Computed values

1. BiNiPd<sub>6</sub> [P4/mmm], -1% uniaxial strain parallel to [001]: MS-B86bl density of states within about 0.2 eV of the Fermi level 0.996 states/eV per atom, spin polarisation near the Fermi level -39.79 %, largest spin moment on one atom 1.161 μB
2. Co<sub>7</sub>Mn [I4/mmm]: OFR2 density of states within about 0.2 eV of the Fermi level 0.966 states/eV per atom, spin polarisation near the Fermi level -70.64 %, largest spin moment on one atom 3.004 μB
3. CCoY [P4<sub>2</sub>/mmc]: WC density of states within about 0.2 eV of the Fermi level 0.745 states/eV per atom, spin polarisation near the Fermi level -35.53 %, largest spin moment on one atom 0.393 μB
4. FeMnNi<sub>5</sub>Pt [Amm2], in the MnFeCoNi<sub>5</sub> lattice: HSEsol density of states within about 0.2 eV of the Fermi level 0.151 states/eV per atom, spin polarisation near the Fermi level 29.91 %, largest spin moment on one atom 3.869 μB
5. Cr<sub>5</sub>Ge [Cmmm], in the Cr<sub>5</sub>Si lattice: PBEsol density of states within about 0.2 eV of the Fermi level 0.482 states/eV per atom
6. CdHfO<sub>6</sub>Sc<sub>2</sub> [P-6m2]: LDA density of states within about 0.2 eV of the Fermi level 0.105 states/eV per atom
7. HfVSe3Te [P3m1]: r2SCAN+rVV10 density of states within about 0.2 eV of the Fermi level 0.346 states/eV per atom, spin polarisation near the Fermi level 78.75 %, largest spin moment on one atom 1.523 μB
8. CoNiP [P4/nmm]: r2SCAN density of states within about 0.2 eV of the Fermi level 0.167 states/eV per atom, shear modulus (Hill average) 97.45 GPa, Young's modulus (Hill average) 256.2 GPa, elastic constant C11 315.1 GPa, elastic constant C12 167.7 GPa, elastic constant C13 166.2 GPa
9. Pt3CuGe6 [R-3m]: optB88-vdW density of states within about 0.2 eV of the Fermi level 0.341 states/eV per atom
10. PtTa [Pm-3m], in the TaCo lattice: r2SCAN density of states within about 0.2 eV of the Fermi level 1.125 states/eV per atom, mean Fermi velocity 5.562 10⁵ m/s, elastic constant C11 238.9 GPa, elastic constant C12 576.1 GPa, elastic constant C44 78.14 GPa
11. Hf<sub>2</sub>S<sub>6</sub>V [R-3], (0001) plane strained biaxially by +3%: rev-vdW-DF2 density of states within about 0.2 eV of the Fermi level 0.557 states/eV per atom, spin polarisation near the Fermi level 94.40 %, largest spin moment on one atom 1.117 μB, energy relative to the unstrained cell 16.16 meV/atom, mean in-plane stress, positive in tension 4.183 GPa
12. BaCu<sub>2</sub>MgP<sub>2</sub> [P-3m1], +3% equibiaxial strain in (10-10), other strain components zero: HSE06 density of states within about 0.2 eV of the Fermi level 0.032 states/eV per atom
13. Se<sub>4</sub>Ti<sub>3</sub> [C2/m]: PBEsol density of states within about 0.2 eV of the Fermi level 0.843 states/eV per atom, spin polarisation near the Fermi level 7.81 %
14. Ru8Al [I4/mmm]: PBEsol density of states within about 0.2 eV of the Fermi level 1.547 states/eV per atom
15. RuPtP [F-43m], +1% biaxial strain in the (110) plane: MGGAC density of states within about 0.2 eV of the Fermi level 0.329 states/eV per atom, mean Fermi velocity 8.718 10⁵ m/s
16. Au<sub>3</sub>BiCuIn [P3m1], in the Ni<sub>3</sub>CuInBi lattice: PBEsol density of states within about 0.2 eV of the Fermi level 0.263 states/eV per atom
17. AuBa<sub>2</sub>CoN [P4/mmm]: PBEsol density of states within about 0.2 eV of the Fermi level 0.456 states/eV per atom, shear modulus (Hill average) 31.82 GPa, Young's modulus (Hill average) 82.81 GPa, elastic constant C11 116.0 GPa, elastic constant C12 32.36 GPa, elastic constant C13 27.25 GPa
18. corundum-type vanadium(III) oxide: r2SCAN+SOC density of states within about 0.2 eV of the Fermi level 0.509 states/eV per atom, largest spin moment on one atom 1.906 μB, largest orbital moment on one atom, in size 0.030 μB; vs observed: ordered moment 1.2 μB (for V)
19. BaCo<sub>2</sub>O<sub>6</sub>Sr [P-6m2]: r2SCAN density of states within about 0.2 eV of the Fermi level 0.382 states/eV per atom, spin polarisation near the Fermi level -99.97 %, largest spin moment on one atom 0.789 μB, energy relative to the P4/mmm structure -124.9 meV/atom
20. GaY [Cmcm]: r2SCAN density of states within about 0.2 eV of the Fermi level 0.755 states/eV per atom, mean Fermi velocity 3.034 10⁵ m/s, shear modulus (Hill average) 49.09 GPa, Young's modulus (Hill average) 120.0 GPa, Poisson's ratio (Hill average) 0.222, longitudinal speed of sound in a polycrystal 4.993 km/s
21. NbNi3 [Pmmn]: r2SCAN-L density of states within about 0.2 eV of the Fermi level 0.661 states/eV per atom
22. NbRhAl5 [P4/mmm]: AM05 density of states within about 0.2 eV of the Fermi level 0.487 states/eV per atom
23. CdPd<sub>2</sub>Pt<sub>5</sub> [I4/mmm], +3.6% shear deformation between [001] and [100]: HSE06 density of states within about 0.2 eV of the Fermi level 0.643 states/eV per atom, shear stress 2.492 GPa
24. HfN<sub>3</sub>NbTa [P3m1]: MS2 density of states within about 0.2 eV of the Fermi level 0.405 states/eV per atom
25. 1T-niobium diselenide, +2.4% uniaxial strain parallel to [11-20]: mBEEF density of states within about 0.2 eV of the Fermi level 0.625 states/eV per atom, mean Fermi velocity 4.362 10⁵ m/s
26. CoSe2 [C2/m]: mTASK density of states within about 0.2 eV of the Fermi level 0.273 states/eV per atom
27. Hg<sub>2</sub>Mg<sub>4</sub>Pd [R-3m], in the Mg<sub>4</sub>PdZn<sub>2</sub> lattice: WC density of states within about 0.2 eV of the Fermi level 0.290 states/eV per atom
28. Al<sub>2</sub>O<sub>6</sub>PbSn [P4/mmm], in the BaAl<sub>2</sub>SnO<sub>6</sub> lattice: AM05 density of states within about 0.2 eV of the Fermi level 0.270 states/eV per atom
29. Ni<sub>2</sub>PtSi [I-4m2], in the PtNi<sub>2</sub>Ga lattice: LDA density of states within about 0.2 eV of the Fermi level 0.719 states/eV per atom, mean Fermi velocity 3.386 10⁵ m/s, largest spin moment on one atom 0.000 μB
30. NiRuSi<sub>3</sub>Ta [R3m]: LDA density of states within about 0.2 eV of the Fermi level 0.392 states/eV per atom
31. AlB2-type tungsten diboride: HSE06 density of states within about 0.2 eV of the Fermi level 0.386 states/eV per atom, mean Fermi velocity 8.547 10⁵ m/s, shear modulus (Hill average) 174.3 GPa, Young's modulus (Hill average) 447.9 GPa, elastic constant C11 679.7 GPa, elastic constant C12 145.1 GPa
32. BaMnNiP2 [I-4m2]: LAK density of states within about 0.2 eV of the Fermi level 0.372 states/eV per atom